Computed values

r2SCAN run on Ta3Cr2 (I4/mmm), (001) plane strained biaxially by +3.6%, remaining dimensions unchanged finished: mean distance to the nearest neighbour = 2.719 Å, shortest distance from Ta to its first shell of neighbours = 2.707 Å, longest distance from Ta to its first shell of neighbours = 3.323 Å
PBEsol run on ZrHf4Co (P4/mmm), on the lattice of ZrTi4Co finished: density of states within about 0.2 eV of the Fermi level = 0.853 states/eV per atom
HSE06 run on AgCuMgSiS4 (I-4) finished: calculated band gap = 2.77 eV
rev-vdW-DF2 run on SnAs4Se7 (P-3m1), +1.2% uniaxial strain along [11-20] finished: energy relative to the unstrained cell = 0.785 meV/atom, uniaxial stress, positive in tension = 0.910 GPa
HSE06+D3 run on C5H8S3 (C2/c) finished: mean electron mass = 1.93 electron masses
mBEEF run on RhCo3Ni2Cu6 (I4/mmm) finished: calculated band gap = 0.00 eV
PET-OMAD-S (machine-learned potential) run on Ti2GaSi (P63/mmc) finished: shear modulus (Hill average) = 21.67 GPa, Young's modulus (Hill average) = 60.77 GPa, elastic constant C11 = 102.5 GPa, elastic constant C12 = 99.93 GPa, elastic constant C13 = 98.09 GPa, elastic constant C33 = 159.0 GPa
HSEsol run on Zr5CdPb3 (P6_3/mcm), +1% (0001) biaxial strain finished: density of states within about 0.4 eV of the Fermi level = 0.599 states/eV per atom
PET-MAD-S 1.6 (machine-learned potential) run on Sc2PSe (Pmmn), using the Sc2AsSe cell parameters finished: bulk modulus = 70 GPa
MACE-MPA-0 (machine-learned potential) run on Au5SnAs2 (Immm) (remark: doubtful: it relaxed to a cell whose proportions differ from the given one's by over 8%) finished: energy of formation = 0.05 eV per atom
PET-OMAD-S (machine-learned potential) run on TiW2TaSi4 (Pmm2) finished: energy of formation = -0.30 eV per atom
LDA run on Sc2FeRu3C2P2 (Cm), +1.6% (100) biaxial strain finished: density of states within about 0.2 eV of the Fermi level = 0.401 states/eV per atom
PET-OMat-S (machine-learned potential) run on Ba6Re2N6O (R-3), -0.8% (0001) biaxial strain finished: volume = 22.7 Å³ per atom
PBEsol run on Rh8Co (I4/mmm), P = 6 GPa (remark: doubtful: the cells may be in different spin or electronic states, so their differences needn't come from the stated change) finished: change in volume = -1.570 %
PBEsol run on Co4ZnAl3 (P4/mmm) finished: density of states within about 0.2 eV of the Fermi level = 0.324 states/eV per atom, shear modulus (Hill average) = 120.9 GPa, Young's modulus (Hill average) = 299.9 GPa, elastic constant C11 = 310.5 GPa, elastic constant C12 = 133.2 GPa, elastic constant C13 = 135.2 GPa
r2SCAN run on zinc(II) sulfide (P3m1), -1.6% (11-20) biaxial strain finished: calculated band gap = 2.77 eV [measured: unstrained ZnS (phase not stated): band gap 3.6 eV (300 K)]
DD-RSH-CAM run on HgPbZnCdS4 (Cm) finished: calculated band gap = 2.28 eV
rSCAN run on Hf2TaWS8 (P3m1) (remark: doubtful: it includes the strain energy of another functional's geometry) finished: energy of formation = -1.30 eV per atom
HSE06 run on Ba2HfSTe2Se (Immm) finished: lattice constant a = 4.965 Å, lattice constant b = 5.199 Å, lattice constant c = 17.52 Å, density = 6.017 g/cm³, mean distance to the nearest neighbour = 2.888 Å, shortest distance from S to its first shell of neighbours = 2.482 Å
HISS run on Pt7Al (Fm-3m) finished: calculated band gap = 0.00 eV
MEAM (force field) run on MoPd7 (I4/mmm) finished: volume = 14.8 Å³ per atom
evGW0@r2SCAN run on CdZn3GeO6 (R3m), on the lattice of CdZn3SnO6 finished: calculated band gap = 1.01 eV
HSE06+D3(BJ) run on MgVI4 (P2/m) finished: net moment = 0.50 μB per atom
PBEsol run on PbSnSeTe (Pmm2), -1.2% (001) biaxial strain finished: volume = 29.4 Å³ per atom